| crystal | space group | system | theory | remark | result |
|---|---|---|---|---|---|
| HfSnS₃Te | Cm | neutral Hf vacancy (V_{Hf}) (5-fold site), 24 atoms per supercell | HSE06+D3(BJ) | - | DOS within ~0.4 eV of EF 0.040 states/eV per atom |
| NiSbTe | P2₁3 | (001) surface plane, film 6.3 angstroms in thickness | PBEsol | - | calculated energy band gap 0.0 eV |
| Be2SeTe | I-42d | (110) surface, 9.5 Å film | HSE06 | - | surface energy 0.5 J/m² |
| titanium tungsten molybdenum carbide (Ti₂WMoC₃) | P1 | - | r²SCAN+rVV10 | - | DOS within ~0.4 eV of EF 0.347 states/eV per atom |
| V2Ga | - | (110) film, about 11 Å thick, with Ge for the outermost Ga | PBEsol | - | vacuum work function 4.6 eV |
| intermetallic MoIr₃Co₂ | P-1 | - | vdW-DF-cx | - | calculated energy band gap 0.0 eV |
| intermetallic HfNb₂Fe₉ | R-3m | Zr-for-Nb substitution (Zr_{Nb}), site fraction 1/6 | r²SCAN | - | DOS within ~0.4 eV of EF 0.677 states/eV per atom; DOS spin polarization near EF 2.16 %; net μ_spin per cell 55.45 μ_B; largest on-site spin moment 2.608 μ_B |
| Mg3IrCu | Cmcm | (001) surface, 8.9 Å film | r²SCAN+SOC | - | DOS within ~0.2 eV of EF 0.435 states/eV per atom |
| titanium tungsten aluminum carbide (Ti₃WAl₂C₂) | P3m1 | - | r²SCAN | - | DOS within ~0.4 eV of EF 0.373 states/eV per atom |
| intermetallic Sc₂PtSn | P2₁/m | neutral Pt antisite on the Sn site (Pt_{Sn}), relative to the pure elements, supercell of 32 atoms | PBEsol | - | ΔEf -0.4 eV |
| vanadium platinum sulfide (VPt₃S₈) | P-3m1 | Nb-for-Pt substitution (Nb_{Pt}) (site 1 of 2), site fraction 1/9 | rVV10 | - | substitution energy E_sub -0.8 eV |
| intermetallic ZrNb₂Mo₂ | Cmcm | - | HSE06 | doubtful: it includes the strain energy of another functional's geometry | ΔEf 0.0 eV per atom |
| Hf₂Ta₂S₅Se₃ | P3m1 | neutral Se antisite on the S site (Se_{S}) (site 5 of 5), relative to the pure elements, supercell of 36 atoms | PET-OMat-S (machine-learned potential) | doubtful: it includes the strain energy of another functional's geometry | ΔEf 0.3 eV |
| Ge₂MnTe₄ | R-3m | Fe-for-Mn substitution (Fe_{Mn}), site fraction 1/4 | r²SCAN+rVV10 | - | DOS within ~0.4 eV of EF 0.396 states/eV per atom; DOS spin polarization near EF 39.77 %; net μ_spin per cell 13.95 μ_B; largest on-site spin moment 4.015 μ_B |
| CaCdPH | P6₃mc | (11-20) surface plane, film 8.4 angstroms in thickness | r²SCAN+D3(BJ)-ATM | doubtful: it includes the strain energy of another functional's geometry | surface energy 0.9 J/m² |
| zirconium nickel germanide (Zr₂NiGe₂) | C2/m | (010) surface plane, film 7.9 angstroms in thickness | r²SCAN | - | average nearest-neighbor distance 2.504 angstrom; slab thickness d between the centres of the outermost atoms 6.359 angstrom; shortest nearest-neighbor distance 2.277 angstrom |